Calculated properties

[r2SCAN] triclinic ordered Cu2ZnSiSe2.5S1.5 [P1]: volume = 20 Å³/atom